Formula; Space group; Case; Theory; Remark; Result; measured
LaPdAs; P63/mmc; electrons; r2SCAN with spin–orbit coupling; The undoped crystal's own electrons and holes change the coefficient by 10 μV/K or more up to 10²¹ per cm³ at 300 K, up to 10²¹ at 600 K and up to 10²¹ at 900 K, and the second set's often at heavier doping and lower temperature too. Those values, of which some even have their sign reversed, hang on the overlap, and on giving electrons and holes the same relaxation time. r2SCAN can close a real gap. HSE06 gives these bands no gap; "thermopower S with 1e+18 carriers/cm³ at 900 K 7 μV/K; thermopower S with 1e+19 carriers/cm³ at 900 K 6 μV/K; thermopower S with 1e+20 carriers/cm³ at 900 K -3 μV/K"; -
La2YRhO6; P21/c; Ho on La's site, in the growth that favours it most; r2SCAN with HSE06 band edges; -; defect formation enthalpy with the Fermi energy at midgap 0.70 eV; -
AuCo2V2; P4/mbm; -; r2SCAN meta-GGA; -; mean spins by Hirshfeld partitioning (Co) 0.90 μB; -
V2BaP2; I4/mmm; -; r2SCAN with spin–orbit coupling; -; "magnetocrystalline anisotropy K 0.20 MJ/m³; anisotropy energy E_ani 0.064 meV per magnetic atom"; -
Y2CoZn; P21/m; -; r2SCAN with spin–orbit coupling; -; "magnetocrystalline anisotropy K 0.12 MJ/m³; anisotropy energy E_ani 0.068 meV per magnetic atom"; -
Sc2CrAuC; P4/mmm; -; r2SCAN meta-GGA; -; "main component Vzz of the EFG tensor at Au 16.9 ×10²¹ V/m²; Au quadrupolar asymmetry parameter ηQ 0.00; Au quadrupolar coupling magnitude 223 MHz; highest pure quadrupole resonance frequency of gold 112 MHz"; -
IrLa2B10; Pbam; -; r2SCAN meta-GGA; -; "main component Vzz of the EFG tensor at Ir -5.65 ×10²¹ V/m²; Ir quadrupolar asymmetry parameter ηQ 0.54"; -
Ru3FeV2; P4/mmm; -; r2SCAN with spin–orbit coupling; -; "orbital magnetic moment of iron with spins along c 0.063 μ_B; μ_orb of Fe (spins ∥ a) 0.063 μ_B"; -
PtMg4La; Pmma; -; r2SCAN meta-GGA; -; "La quadrupolar asymmetry parameter ηQ 0.12; main component Vzz of the EFG tensor at Pt 11.8 ×10²¹ V/m²; Pt quadrupolar asymmetry parameter ηQ 0.78"; -
IrRuFeGe; F-43m; -; r2SCAN meta-GGA; -; ratio of bulk to shear moduli (K/G) 2.72; -
Pu2ScNa3Se6; C2/m; -; r2SCAN+rVV10 shifted to the HSE06 gap; -; "589 nm index of refraction with vibration direction nearly normal to (001) 2.25; refractive index n along [010] at λ = 589 nm 2.56; refractive index at 589 nm in a direction 5° from the a axis 2.57"; -
LaPd2Au; P4/mmm; 197Au Mössbauer spectrum; r2SCAN meta-GGA; -; "ΔEQ(Au) -2.04 mm/s; main component Vzz of the EFG tensor at Au -19.3 ×10²¹ V/m²; Au quadrupolar asymmetry parameter ηQ 0.00"; -
TaW; Fd-3m; -; r2SCAN meta-GGA; -; lowest plasmon energy ħω_pl 22.76 eV; -
RuMn; Pnma; -; r2SCAN with spin–orbit coupling; -; "orbital magnetic moment of manganese with spins along c 0.027 μ_B; orbital magnetic moment of ruthenium with spins along c 0.013 μ_B; μ_orb of Mn (spins ∥ a) 0.027 μ_B"; -
Pt5Pd2Fe; I4/mmm; -; r2SCAN with spin–orbit coupling; -; "orbital magnetic moment of iron with spins along c 0.071 μ_B; orbital magnetic moment of palladium with spins along c 0.025 μ_B; μ_orb of Fe (spins ∥ a) 0.069 μ_B; μ_orb of Pd (spins ∥ a) 0.003 μ_B"; -
ScYCa; C2/m; -; r2SCAN meta-GGA; -; "main component Vzz of the EFG tensor at Sc -2.11 ×10²¹ V/m²; Sc quadrupolar asymmetry parameter ηQ 0.72; Sc quadrupolar coupling magnitude 11.2 MHz; highest pure quadrupole resonance frequency of scandium 2.28 MHz"; -
CsI2; C2/m; -; r2SCAN+rVV10 shifted to the HSE06 gap; -; real refractive index (589 nm) 2.99; -
AuMn2Ti3; P4/mmm; 197Au Mössbauer spectrum; r2SCAN meta-GGA; -; "ΔEQ(Au) -1.71 mm/s; main component Vzz of the EFG tensor at Au -16.2 ×10²¹ V/m²; Au quadrupolar asymmetry parameter ηQ 0.00"; -
anhydrous magnesium sulfate; Cmcm; vanadium-for-magnesium substitution, optimal growth conditions for forming the defect; r2SCAN with HSE06 band edges; -; defect formation enthalpy with the Fermi energy at midgap 0.85 eV; -
Ni5Mn; Cmmm; -; r2SCAN with spin–orbit coupling; -; "magnetocrystalline anisotropy K 0.17 MJ/m³; anisotropy energy E_ani 0.012 meV per magnetic atom; μ₀H_a 0.34 T; magnetic hardness parameter 0.37; upper bound on (BH)_max 246 kJ/m³"; -
IrCoTa; C2/m; -; r2SCAN with spin–orbit coupling; -; "m_orb(Ta) for M ∥ [0.02 0 1] -0.001 μ_B; m_orb(Ir) for M ∥ [0.02 0 1] 0.012 μ_B; m_orb(Ta) for M ∥ [1 0 0.30] 0.010 μ_B; m_orb(Ir) for M ∥ [1 0 0.30] 0.016 μ_B"; -
La4Mg3Co; P4/mmm; -; r2SCAN with spin–orbit coupling; -; "magnetocrystalline anisotropy K 0.045 MJ/m³; anisotropy energy E_ani 0.065 meV per magnetic atom"; -
La3CuGeSe7; P63; on the r2SCAN+rVV10 structure; G0W0@r2SCAN, plus r2SCAN's shift by spin-orbit coupling; -; computed band-gap energy 2.30 eV; band gap = 2.0 eV (hexagonal, approximate value)
amorphous AlN; -; selenium-for-aluminum substitution (SeAl); HSE06 hybrid DFT; "this method failed its lab check in oxides; a learned potential made the glass"; "standard deviation over sites of the +3/+2 transition level above the valence band edge 0.37 eV; standard deviation over sites of the +2/+1 transition level above the valence band edge 0.50 eV; standard deviation over sites of the +1/0 transition level above the valence band edge 0.41 eV; standard deviation over sites of the +2/0 transition level above the valence band edge 0.19 eV"; -